DFT results

| Compound | Case | Theory | Remark | log10 of the uptake rate ratio of Ru(0001) to HfO2 at 150 °C | log10 of the uptake rate ratio of Ru(0001) to HfO2 at 250 °C |
|---|---|---|---|---|---|
| bare Ru(0001) as against amorphous HfO2 with 6.7 × 10¹⁴ OH/cm² | initial uptake of tetrakis(tert-butoxo)hafnium after the inhibitor butylphosphonic acid (100 Pa; a layer with a one-molecule gap in each cell wherever it stays), p_precursor = 10 Pa | transition-state theory on rev-vdW-DF2//r2SCAN+rVV10 (no better than guessing on published processes) | this method missed its lab check on sticking probabilities; first steps on ideal surfaces, not a film's selectivity; one patch of a glass that a learned potential made; this approach missed its lab check on selectivity; uptake on HfO2 is rough; uptake on Ru(0001) may be too low | -42.6 | -34.6 |